{"compound": "initially bare Ge(100), with buckled dimers (p(2×2)), then modified (added O: 1.6 per nm²)", "system": "recoil ejection of GeO from the surface, kick along the outward normal to the group GeO as a whole with ligands that it shared with its neighbours, which has 3 Ge-Ge, 1 Ge-O and 1 O-Ge bonds to the surface and whose Ge lies 0.82 Å below the highest atom, 1.28 nm² cell at 0 K, one trajectory after a recoil of 6.565 eV", "method": "r2SCAN molecular dynamics", "maximum pull-back force F_max(GeO) [eV/Å]": 3.89, "increase in GeO height at maximum force F_max [Å]": 0.620, "off-normal angle of the GeO trajectory as it gets clear of the surface [deg]": 35, "in-plane COM kinetic energy of the outgoing GeO as it escapes the surface [eV]": 0.15, "KE_rot + KE_vib of GeO as it clears the surface [eV]": 0.25, "slab kinetic energy as GeO clears the surface [eV]": 0.47}